GGA-PBEsol gives Mg2Zn2SeS3 in C2 an average high-frequency dielectric constant of 5.237 and a long-wavelength refractive index n∞ averaged over polarisation directions of 2.288.
HSE06 predicts that trigonal SSeTe4Zn6 in P3m1 has a computed band-gap energy of 1.5 eV.
GGA-PBEsol predicts that orthorhombic IrNiW2 in Pmm2 ([100] axis strained uniaxially by +3%) has an average volume per atom of 14 Å3/atom.
SOGGA gives trigonal CNNbTa in P31m (remark: doubtful: it includes the strain energy of another functional's geometry) a ΔHf of -0.8 eV/atom.
LDA predicts that CsLi3Br4 in Pm-3m (remark: doubtful) has a directional harmonic mean hole mass ⟨1/mh*⟩⁻¹ of 0.671 mₑ.
r²SCAN gives tetragonal AsB2P in P-4m2 (at 8 GPa) a lattice constant a of 3.241 Å, a c of 4.590 Å, a calculated density of 4.391 g/cm3, a mean distance to the closest neighbouring atom of 1.969 Å, a d_min(As–first shell) of 2.021 Å and a d_max from As to its first coordination shell of 2.021 Å.
r2SCAN+D4 predicts that orthorhombic AsB5N2P2 in Imm2 (remark: without LO-TO splitting) has a highest optical phonon frequency at Γ of 941 cm^-1.
WC gives tetragonal CuOSY in P4/nmm (at 5 GPa) a lowest ω_opt(Γ) (< 0 if imaginary) of 79.21 cm^-1.
GGA-PBEsol gives tetragonal MoPd2Zn in I4/mmm an average volume per atom of 14 Å3/atom.
r²SCAN gives Al4HfTiO10 in Amm2 (remark: without LO-TO splitting) a highest optical phonon frequency at Γ of 878 cm^-1.
GGA-PBEsol predicts that TaVWRu in P4mm (-3% uniaxial strain along [110]) has an average volume per atom of 15 Å3/atom.
TPSS predicts that cubic Co2GaZn in Fm-3m has an average volume per atom of 11 Å3/atom.
r²SCAN gives tetragonal ordered Ta0.5Nb0.5Zn in P4/mmm a calculated density of 10.63 g/cm3, a mean distance to the closest neighbouring atom of 2.811 Å, a lattice constant a of 4.000 Å, a c of 3.950 Å and an average distance from the Zn site to its 12 nearest neighbors of 2.817 Å.
r²SCAN predicts that rhombohedral BaIO6RbSr in R3 has a lattice constant a of 6.051 Å, a c of 17.38 Å, a calculated density of 4.819 g/cm3 and a mean distance to the closest neighbouring atom of 2.124 Å.
GGA-PBEsol predicts that monoclinic CuIr4Pd5 in P2/m has a B0 of 260 GPa.
GGA-PBEsol gives SrAl2C2 in P-3m1 (remark: doubtful) a c-axis phonon thermal conductivity κph at room temperature of 13.51 W/mK.
revTPSS gives hexagonal CaPPt in P63/mmc (remark: doubtful: it includes the strain energy of another functional's geometry) a ΔHf of -1.1 eV/atom.
r²SCAN gives BeAg2TiO4 in I-42m (remark: without LO-TO splitting) a highest optical phonon frequency at Γ of 733 cm^-1.
r2SCAN+SOC gives trigonal GaGeP in P3m1 (remark: doubtful) an electron band mass of 0.17 mₑ.
MS1 gives tetragonal CoFe2Mn2Ni in P4mm a magnetic moment per atom of 2.6 μB/atom.
GGA-PBEsol predicts that triclinic AgInMnS3 in P1 (biaxial ε∥ = +2%, (001) plane) has a highest Γ-point phonon frequency of the simulation cell of 325.2 cm^-1, a max. atomic spin moment ms of 4.000 Bohr magnetons, an E_strain of 4.514 meV/atom and a direction-averaged in-plane stress σip (positive for tension) of 1.622 GPa.
HSE12s gives hexagonal NScZr in P-6m2 a computed band-gap energy of 0.0 eV.
WC predicts that tetragonal BaCuO2SeSr in I4/mmm has a density of states within about 0.4 eV of the Fermi energy of 0.349 states/eV per atom.
LDA gives tetragonal S4SnTi in I-4 a computed band-gap energy of 0.8 eV.
r²SCAN gives rhombohedral O3PbSn in R-3 (remark: doubtful: two programs disagree under PBEsol) a calculated density of 7.131 g/cm3, a c of 20.45 Å and an average distance from the Pb site to its 6 nearest neighbors of 2.951 Å. When O3PbSn (phase not stated) is measured, the density is 8.1 g/cm³.
rVV10 gives trigonal HfSe3TeV in P3m1 (cell parameters taken from HfSnSe3Te) a lowest ω_opt(Γ) (< 0 if imaginary) of -112.6 cm^-1.
PET-MAD-S 1.6 (machine-learned potential) predicts that BaCF in C2/m (+2.4% biaxial strain in the (001) plane) has an E_strain of 6.002 meV/atom and a direction-averaged in-plane stress σip (positive for tension) of 1.760 GPa.
r²SCAN gives tetragonal AuTa in P4/mmm (cell parameters taken from TaPt) (remark: without LO-TO splitting) a highest optical phonon frequency at Γ of 181 cm^-1.
rMS-RPBEl predicts that monoclinic CuRhTi in C2/c (biaxial ε∥ = +4.5%, (010) plane) has a density of states within about 0.2 eV of the Fermi energy of 0.529 states/eV per atom, an E_strain of 52.20 meV/atom and a direction-averaged in-plane stress σip (positive for tension) of 13.07 GPa.
PET-OMat-S (machine-learned potential) gives tetragonal ordered In0.5Al0.5Zr3 in P4/mmm an average volume per atom of 22 Å3/atom.
HISS+SOC predicts that monoclinic BrGaI2 in C2/m (at 3 GPa) has a computed band-gap energy of 3.4 eV.
GGA-PBEsol gives orthorhombic AlMo2Rh in Cmmm an average volume per atom of 15 Å3/atom.